DFT results

transition-state theory on HSE06-D3(BJ)//r2SCAN+rVV10 gives HfCl4 adsorbed on a full inhibitor layer of 1,2-ethanedithiol (bound by ethanedithiol + OH* → C2H5S2* + H2O; 3.3 per nm²) on OH-terminated amorphous HfO$_{2}$ (6.7 OH nm⁻²) (A = 1.19 nm² per cell) (remark: not checked against measurements; one patch of a glass that a learned potential made; with estimated vibrations) an Arrhenius activation energy E$_{a}$,des for desorption of the intact molecule, T = 250 °C of 1.26 eV, a base-10 logarithm of the rate constant for desorption of the intact molecule in s⁻¹ at 150 °C of 3.2, a base-10 logarithm of the rate constant for desorption of the intact molecule in s⁻¹ at 250 °C of 6.1 and a base-10 logarithm of the rate constant for desorption of the intact molecule in s⁻¹ at 350 °C of 8.0.

transition-state theory on rev-vdW-DF2//r2SCAN+rVV10 predicts that HfCl4 adsorbed on a full inhibitor layer of (dimethylamino)trimethylsilane (bound by SiMe3(NMe2) + H* → SiC3H9* + C2H7N; 2.5 per nm²), less one molecule per cell, on α-cristobalite SiO2(101) with 4.9 single silanols per nm² (1.63 nm² cell) (remark: not checked against measurements; with estimated vibrations) has an Arrhenius activation energy E$_{a}$,des for desorption of the intact molecule, T = 250 °C of 0.91 eV, a base-10 logarithm of the rate constant for desorption of the intact molecule in s⁻¹ at 150 °C of 7.3, a base-10 logarithm of the rate constant for desorption of the intact molecule in s⁻¹ at 250 °C of 9.4 and a base-10 logarithm of the rate constant for desorption of the intact molecule in s⁻¹ at 350 °C of 10.8.

transition-state theory on r2SCAN+rVV10 gives isopropoxodimethylaluminium adsorbed on a full inhibitor layer of aniline (bound by aniline → C6H6N* + ½ H2; 2.7 per nm²), less one molecule per cell, on bare tungsten(110) (A = 1.48 nm² per cell) (remark: not checked against measurements; with estimated vibrations) an Arrhenius activation energy E$_{a}$,des for desorption of the intact molecule, T = 250 °C of 2.19 eV, a log10 of the attempt frequency for molecular desorption in s⁻¹ at 250 °C of 19.9, a base-10 logarithm of the rate constant for desorption of the intact molecule in s⁻¹ at 150 °C of -6.2, a base-10 logarithm of the rate constant for desorption of the intact molecule in s⁻¹ at 250 °C of -1.2 and a base-10 logarithm of the rate constant for desorption of the intact molecule in s⁻¹ at 350 °C of 2.2.